First-principles data

Within r2SCAN, an Y_{Hf}-H_{i} pair in ZrHfO4 [Pc] (polar orthorhombic phase, Hf and Zr in alternate (001) planes, charge -2, atom: Y with 7 O at 2.23 to 2.43 Å and 1 H at 2.38 Å, part of the defect) is found to have a ground-state Bader charge of Y of 2.23 e.

Y substituted at the Cu position in non-crystalline Cu50Zr50 (averaged over sites) was studied in r2SCAN (remark: a learned potential made the glass), where its Bader charge of Y equals 1.10 e, its Bader atomic volume of Y equals 16.9 Å³, its m_Y equals 0 μB and its first-neighbour distance of the Y atom equals 2.68 Å.

an extra Y atom in organosilicate low-k glass (SiCOH) with one methyl group bonded to each Si (charge state +2, ground-state site in each structural model, averaged over models) was studied in r2SCAN (remark: the glass is a bond-switching model), where its Bader charge of Y equals 1.75 e and its total magnetic moment equals 1 μB.

Within r2SCAN, an extra Y atom in amorphous LaAlO3 (charge +3, mean over cells) (remark: a learned potential made the glass) is found to have a q_Bader(Y) at the starting point of migration of 2.20 e, a total magnetization at the starting point of the migration path of 0.0 μB, an Y nearest-neighbor distance before migration of 2.19 Å and an E_strain(IS) of the amorphous host, migration of 6.38 eV.

Within r2SCAN, Y substituted at the Ru position in non-crystalline Ru70Ta30 (averaged over sites) (remark: a learned potential made the glass) is found to have a Bader charge of Y of 1.49 e, a Bader atomic volume of Y of 13.0 Å³, a m_Y of 0 μB and a first-neighbour distance of the Y atom of 2.66 Å.